DFT results

r2SCAN + SOC predicts that electrons in BaPd(SeO3)2 in C2/c has a Seebeck coefficient S at room temperature and doping concentration 1e+18 cm⁻³ of -744 μV K⁻¹, a Seebeck coefficient S at room temperature and doping concentration 1e+19 cm⁻³ of -545 μV K⁻¹, a Seebeck coefficient S at room temperature and doping concentration 1e+20 cm⁻³ of -347 μV K⁻¹ and a Seebeck coefficient S at room temperature and doping concentration 1e+21 cm⁻³ of -146 μV K⁻¹. r2SCAN + SOC predicts that holes in CrVO4-type indium(III) phosphate has a Seebeck coefficient S at room temperature and doping concentration 1e+18 cm⁻³ of 558 μV K⁻¹, a Seebeck coefficient S at room temperature and doping concentration 1e+19 cm⁻³ of 361 μV K⁻¹, a Seebeck coefficient S at room temperature and doping concentration 1e+20 cm⁻³ of 176 μV K⁻¹ and a Seebeck coefficient S at room temperature and doping concentration 1e+21 cm⁻³ of 62 μV K⁻¹. HSE06 + SOC predicts that electrons in CaBiO3 (calcium bismuth oxide) in R3 has a Seebeck coefficient S at room temperature and doping concentration 1e+18 cm⁻³ of -530 μV K⁻¹, a Seebeck coefficient S at room temperature and doping concentration 1e+19 cm⁻³ of -333 μV K⁻¹, a Seebeck coefficient S at room temperature and doping concentration 1e+20 cm⁻³ of -151 μV K⁻¹ and a Seebeck coefficient S at room temperature and doping concentration 1e+21 cm⁻³ of -42 μV K⁻¹. r2SCAN + SOC gives holes in Y2Hf2O5S2 in I4/mmm a Seebeck coefficient S at room temperature and doping concentration 1e+18 cm⁻³ of 518 μV K⁻¹, a Seebeck coefficient S at room temperature and doping concentration 1e+19 cm⁻³ of 322 μV K⁻¹, a Seebeck coefficient S at room temperature and doping concentration 1e+20 cm⁻³ of 148 μV K⁻¹ and a Seebeck coefficient S at room temperature and doping concentration 1e+21 cm⁻³ of 22 μV K⁻¹. r2SCAN + SOC gives holes in rutile platinum(IV) oxide (remark: The undoped crystal's own electrons and holes change the coefficient by 10 μV/K or more up to 10²¹ per cm³ at 300 K, up to 10²¹ at 600 K and up to 10²¹ at 900 K, and the second set's often at heavier doping and lower temperature too. Those values, of which some even have their sign reversed, hang on the overlap, and on giving electrons and holes the same relaxation time. r2SCAN can close a real gap. HSE06 gives these bands a gap of 0.74 eV) a Seebeck coefficient S at room temperature and doping concentration 1e+18 cm⁻³ of -30 μV K⁻¹, a Seebeck coefficient S at room temperature and doping concentration 1e+19 cm⁻³ of -30 μV K⁻¹, a Seebeck coefficient S at room temperature and doping concentration 1e+20 cm⁻³ of -29 μV K⁻¹ and a Seebeck coefficient S at room temperature and doping concentration 1e+21 cm⁻³ of -5 μV K⁻¹. HSE06 + SOC predicts that electrons in Mg3Al14O24 in Cm has a Seebeck coefficient S at room temperature and doping concentration 1e+18 cm⁻³ of -373 μV K⁻¹, a Seebeck coefficient S at room temperature and doping concentration 1e+19 cm⁻³ of -186 μV K⁻¹ and a Seebeck coefficient S at room temperature and doping concentration 1e+20 cm⁻³ of -55 μV K⁻¹. r2SCAN + SOC gives electrons in MgHfPt2Sb2 in I-42d (remark: The undoped crystal's own electrons and holes change the coefficient by 10 μV/K or more up to 10¹⁸ per cm³ at 300 K, up to 10¹⁹ at 600 K and up to 10²⁰ at 900 K, and the second set's often at heavier doping and lower temperature too. Those values, of which some even have their sign reversed, hang on the gap, and on giving electrons and holes the same relaxation time. HSE06 gives these bands a gap of 0.07 eV) a Seebeck coefficient S at room temperature and doping concentration 1e+18 cm⁻³ of -92 μV K⁻¹, a Seebeck coefficient S at room temperature and doping concentration 1e+19 cm⁻³ of -85 μV K⁻¹ and a Seebeck coefficient S at room temperature and doping concentration 1e+20 cm⁻³ of -45 μV K⁻¹. HSE06 + SOC predicts that holes in intermetallic YMgAl in P-62m has a Seebeck coefficient S at room temperature and doping concentration 1e+18 cm⁻³ of -10 μV K⁻¹, a Seebeck coefficient S at room temperature and doping concentration 1e+19 cm⁻³ of -10 μV K⁻¹, a Seebeck coefficient S at room temperature and doping concentration 1e+20 cm⁻³ of -10 μV K⁻¹ and a Seebeck coefficient S at room temperature and doping concentration 1e+21 cm⁻³ of 9 μV K⁻¹.